Computed values

1. reaction Ru(acac)3* + O* → Ru(acac)2* + CH3C(O)2CHC(CH3)O* on Ru(10-15), acac: acetylacetonate: harmonic transition-state theory on r2SCAN+rVV10//rev-vdW-DF2 (remark: the same calculation in rev-vdW-DF2 missed its lab check on barriers; the saddle is only one stage's, and another may be higher; the barrier may be far too high, as the path may not begin at the reactant's lowest pose; DFT didn't follow the whole path) log10 of the forward rate constant in s⁻¹ (200 °C, per site at unit coverages) -10.8, log10 of the forward rate constant in s⁻¹ (300 °C, per site at unit coverages) -6.8, log10 of the forward rate constant in s⁻¹ (400 °C, per site at unit coverages) -4.0, log10 of the backward rate constant in s⁻¹ (300 °C, per site at unit coverages) -13.7
2. reaction HMe-amd* → Me-amd* + H* on Al/Ir-terminated IrAl(110), HMe-amd: N,N'-dimethylacetamidine, Me-amd: N,N'-dimethylacetamidinate: optB88-vdW//rev-vdW-DF2 (remark: not checked against measurements) reaction energy (each species adsorbed separately) -0.40 eV
3. beta-Si₃N₄ (No. 176), C substitutional on N, ground-state structure at each charge state q: r2SCAN (remark: the supercell may bias an open shell's anisotropy; not checked against measurements) lowest principal value of the elastic dipole (positive if it expands the crystal) (charge 0) 0.8 eV, middle principal value of the elastic dipole (positive if it expands the crystal) (charge 0) 9.1 eV, highest principal value of the elastic dipole (positive if it expands the crystal) (charge 0) 9.1 eV
4. bare α-Al2O3(0001), ordered monolayer of the thiol C6H6S (R-SH → RS* + H*, R = phenyl, H* on a surface anion), 5.11 molecules per nm², 2 per cell: rev-vdW-DF2 (remark: this kind of calculation missed its lab check; such changes were mostly too negative) change in work function on coating (the step in the vacuum level, with no band bending) 0.50 eV